Task: estimate the transition-state theory on optB88-vdW//r2SCAN+rVV10 result for the reaction [C4H7O2]* + Ru(tmm)(CO)3 → [C4H7O2]Ru(tmm)(CO)2* + CO (Ru(tmm)(CO)3 = tricarbonyl(trimethylenemethane)ruthenium) at a full inhibitor layer of butanoic acid (bound by nPrCOOH → C4H7O2* + ½ H2; 6.1 per nm²), less one molecule per cell, on clean Cu(111) surface (1.48 nm² periodic slab, gas held at 10 Pa) (remark: not checked against measurements; an unconfirmed saddle; with estimated vibrations).
Answer: Arrhenius activation energy of the surface reaction starting from the adsorbed state at 250 °C 2.27 eV, log10 of the rate constant from the adsorbed state in s⁻¹ at 250 °C -9.3, log10 of the rate constant of the reverse reaction in s⁻¹ at 250 °C 6.5 and decadic logarithm of the reaction probability per incident molecule at 250 °C -22.7

Task: estimate the transition-state theory on optB88-vdW//r2SCAN+rVV10 result for the reaction Y(MeCp)3 → C18H20Y* + H* (by C-H scission, on the surface's metal atoms; Y(MeCp)3 = tris(methylcyclopentadienyl)yttrium) at a full inhibitor layer of aniline (bound by aniline → C6H6N* + ½ H2; 4.5 per nm²), less one molecule per cell, on pristine (100) surface of TiN (1.78 nm² periodic slab, gas held at 10 Pa) (remark: not checked against measurements; a higher saddle may lie on the way; assumes that the H is carried off; no saddle was found; other bonds change too; the products lie above the transition state; with estimated vibrations).
Answer: lg(r_net / s⁻¹) per site, competing pathways excluded, T = 150 °C -8.9, lg(r_net / s⁻¹) per site, competing pathways excluded, T = 250 °C -7.4 and lg(r_net / s⁻¹) per site, competing pathways excluded, T = 350 °C -6.4

Task: estimate the transition-state theory on rev-vdW-DF2//r2SCAN+rVV10 result for the reaction Si(NCO)4 → Si(NCO)3* + NCO* at a full inhibitor layer of butanethiol (bound by BuSH → C4H9S* + ½ H2; 5.9 per nm²), less one molecule per cell, on bare Mo(110) (1.54 nm² cell, gas at 10 Pa) (remark: not checked against measurements; from a constrained structure, not a true saddle; the inhibitors move aside, over an unknown barrier; the top may be a constrained point on the way into the layer; with estimated vibrations).
Answer: Arrhenius activation energy of the surface reaction starting from the adsorbed state at 250 °C 1.44 eV, log10 of the rate constant from the adsorbed state in s⁻¹ at 250 °C -1.8, log10 of the rate constant of the reverse reaction in s⁻¹ at 250 °C -0.7 and log₁₀ of the forward reaction rate per surface site (s⁻¹) at 250 °C, back reaction ignored -12.0

Task: estimate the optB88-vdW//r2SCAN+rVV10 result for the reaction Mo(CO)2(NO)* + H2 → Mo(CO)(NO)(H2)* + CO (with further changes of bonds, with the co-reactant's H-H bond parted) on hydroxylated monoclinic ZrO2(-111), with 4.5 bridging OH per nm², carrying the product of O-H* + Mo(MeCp)(CO)2(NO) → O-Mo(CO)2(NO)* + MeCpH (1.33 nm² supercell) (remark: not checked against measurements; the reference surface relaxed to a lower form).
Answer: reaction barrier from the adsorbed state 1.08 eV, energy of the transition state with respect to the separated reactants 1.00 eV and reaction energy to the adsorbed products, relative to the separated reactants 0.93 eV

Task: estimate the transition-state theory on rev-vdW-DF2//r2SCAN+rVV10 result for Mo(CO)6 adsorbed on α-cristobalite SiO2(101) with 4.9 Si-H per nm² (1.63 nm² cell, gas at 10 Pa) (remark: not checked against measurements).
Answer: log10(θ) at adsorption-desorption equilibrium for the intact molecule, 250 °C, reactions ignored -10.3

Task: estimate the transition-state theory on optB88-vdW//r2SCAN+rVV10 result for MoCl5 adsorbed on a full inhibitor layer of benzenethiol (bound by PhSH → C6H5S* + ½ H2; 2.0 per nm²) on clean W(110) surface (1.48 nm² periodic slab, gas held at 10 Pa) (remark: not checked against measurements; the inhibitors move aside, over an unknown barrier; with estimated vibrations).
Answer: log10(θ) at adsorption-desorption equilibrium for the intact molecule, 400 °C, reactions ignored 0.0

Q: What does transition-state theory on HSE06-D3(BJ)//r2SCAN+rVV10 give for the reaction [C2H5O]* + MoCl5 → Cl* + [C2H5O]MoCl4 at a full inhibitor layer of ethanol (bound by EtOH + OH* → C2H5O* + H2O; 4.7 per nm²), less one molecule per cell, on amorphous Ta2O5 with 4.7 OH/nm² (1.27 nm² periodic slab, gas held at 10 Pa) (remark: not checked against measurements; from a constrained structure, not a true saddle; in the adsorbed product the ligand only bridges to the surface; one patch of a glass that a learned potential made; the slab has a lower form; the top may be a constrained point on the way into the layer; with estimated vibrations)?
A: The log10 of the rate constant of the reverse reaction in s⁻¹ at 400 °C is 4.7.

Q: What does transition-state theory on optB88-vdW//r2SCAN+rVV10 give for the reaction AlH3(NMe3) → AlH2(NMe3)* + H* (AlH3(NMe3) = trihydrido(trimethylamine)aluminium) at a full inhibitor layer of butanethiol (bound by BuSH → C4H9S* + ½ H2; 5.7 per nm²), less one molecule per cell, on clean Ru(0001) surface (1.57 nm² periodic slab, gas held at 10 Pa) (remark: not checked against measurements; from a constrained structure, not a true saddle; other bonds change too; the top may be a constrained point on the way into the layer; with estimated vibrations)?
A: The log10 of the rate constant from the adsorbed state in s⁻¹ at 250 °C is 8.5.

Q: What does ωB97M-V//r2SCAN+rVV10 give for the reaction SiMe2Cl2 → SiMe2Cl* + Cl* (with one of the surface's OH pulled off it and onto the Si in the product's settled form, so that the unit has no bond to the surface; SiMe2Cl2 = dichlorodimethylsilane) on amorphous Al2O3 with 7.2 OH/nm² (1.11 nm² supercell) (remark: not checked against measurements; a product has no bond to the surface, and might desorb; one patch of a glass that a learned potential made; the slab has a lower form)?
A: The ΔEr for forming the adsorbed products from the non-interacting reactants, with the surface annealed is -1.40 eV.

Q: What does transition-state theory on optB88-vdW//r2SCAN+rVV10 give for the reaction C6H6N* + H2O → aniline + OH* at a full inhibitor layer of aniline (bound by aniline + OH* → C6H6N* + H2O; 3.8 per nm²) on non-crystalline RuO2 skin on Ru(0001) carrying 3.8 OH groups per nm² (native oxide of ruthenium, modelled) (1.57 nm² periodic slab, gas held at 10 Pa) (remark: r2SCAN+rVV10 missed its lab check on layers' densities and losses; a higher saddle may lie on the way; its electronic state is in doubt; one patch of a glass that a learned potential made)?
A: The Arrhenius activation energy of the surface reaction starting from the adsorbed state at 250 °C is 1.21 eV, the log10 of the rate constant from the adsorbed state in s⁻¹ at 250 °C is 0.8 and the decadic logarithm of the reaction probability per incident molecule at 250 °C is -7.9.

Q: What does transition-state theory on optB88-vdW//r2SCAN+rVV10 give for the reaction C2H6ClOSi* + H* → C2H7ClOSi at a full inhibitor layer of dichlorodimethylsilane (bound by SiMe2Cl2 + H* → SiC2H6Cl* + HCl; 3.3 per nm²) on amorphous HfO2 with 6.7 OH per nm² (1.19 nm² cell) (remark: r2SCAN+rVV10 missed its lab check on layers' densities and losses; one patch of a glass that a learned potential made; the loss may only thin the layer; the saddle may be that of another motion)?
A: The lg(r_net / s⁻¹) per site, competing pathways excluded, T = 150 °C is 2.8, the lg(r_net / s⁻¹) per site, competing pathways excluded, T = 250 °C is 6.0, the lg(r_net / s⁻¹) per site, competing pathways excluded, T = 350 °C is 8.1 and the lg(r_net / s⁻¹) per site, competing pathways excluded, T = 450 °C is 9.4.

Q: What does transition-state theory on r2SCAN+rVV10 give for the reaction Mo(PhEt)2 → Mo(PhEt)* + PhEt (Mo(PhEt)2 = bis(ethylbenzene)molybdenum) on 2×1-reconstructed Si(100) with both atoms of each dimer terminated by one Cl apiece (1.18 nm² periodic slab, gas held at 10 Pa) (remark: this method missed its lab check on sticking probabilities; a lower path may exist; an electron probably moves on adsorption; from a constrained structure, not a true saddle; its electronic state is in doubt; with estimated vibrations)?
A: The Arrhenius activation energy of the surface reaction starting from the adsorbed state at 250 °C is 2.29 eV, the log₁₀ of the Arrhenius prefactor for the surface reaction starting from the adsorbed state, in s⁻¹, at 250 °C is 11.1 and the log10 of the rate constant from the adsorbed state in s⁻¹ at 250 °C is -11.0.

Task: estimate the HSE06-D3(BJ)//r2SCAN+rVV10 result for the reaction MoCl5 → MoCl4* + Cl* at a full inhibitor layer of aniline (bound by aniline + OH* → C6H6N* + H2O; 3.3 per nm²), less one molecule per cell, on hydroxylated h-La2O3(0001) with 10.0 OH nm⁻² (1.20 nm² supercell) (remark: not checked against measurements; a surface atom is drawn up, over an unknown barrier; from a constrained structure, not a true saddle; other bonds change too; the slab has a lower form; the surface has many forms, and lower ones may exist).
Answer: energy of the transition state with respect to the separated reactants -3.28 eV and inhibitor-induced shift in transition-state energy (inhibited minus uninhibited surface, each at its best site) 1.34 eV

Task: estimate the HSE06-D3(BJ)//r2SCAN+rVV10 result for the reaction O-H* + Ru(EtCp)2 → O-Ru(EtCp)* + EtCpH (Ru(EtCp)2 = bis(ethylcyclopentadienyl)ruthenium) at a full inhibitor layer of 3-hexyne (bound by hexyne + H* → C6H11*; 2.7 per nm²), less one molecule per cell, on amorphous MoO3 with 4.1 OH/nm² (model of the native oxide on Mo) (1.46 nm² supercell) (remark: not checked against measurements; one patch of a glass that a learned potential made).
Answer: reaction energy to the adsorbed products, relative to the separated reactants 0.54 eV

Task: estimate the transition-state theory on HSE06-D3(BJ)//r2SCAN+rVV10 result for Hf(NO3)4 adsorbed on native cobalt oxide, modelled as wurtzite CoO(0001) with 5.7 bridging OH/nm² (1.40 nm² supercell) (remark: not checked against measurements; includes a rearrangement of the surface; the adsorbed molecule has a nearly broken bond).
Answer: activation energy for molecular desorption from the Arrhenius equation at 250 °C 2.68 eV, log10 of the molecular desorption rate constant in s⁻¹ at 150 °C -13.6, log10 of the molecular desorption rate constant in s⁻¹ at 250 °C -7.5, log10 of the molecular desorption rate constant in s⁻¹ at 350 °C -3.4 and log10 of the molecular desorption rate constant in s⁻¹ at 450 °C -0.4

Task: estimate the transition-state theory on HSE06-D3(BJ)//r2SCAN+rVV10 result for the reaction [C9H21NO3Si]H* + HfCl4 → [C9H21NO3Si]HfCl3* + HCl at a full inhibitor layer of (3-aminopropyl)triethoxysilane (bound by APTES → SiC9H22NO3* + H*; 1.7 per nm²) on amorphous Si3N4, surface groups: 4.3 NH2/nm² + 4.3 NH/nm² (1.16 nm² periodic slab, gas held at 10 Pa) (remark: not checked against measurements; from a constrained structure, not a true saddle; its edge-sharing tetrahedra may be unusually reactive; one patch of a glass that a learned potential made; the products lie above the transition state; the reference layer relaxed to a lower form; the slab has a lower form; with estimated vibrations).
Answer: log10 of the rate constant from the adsorbed state in s⁻¹ at 250 °C -4.3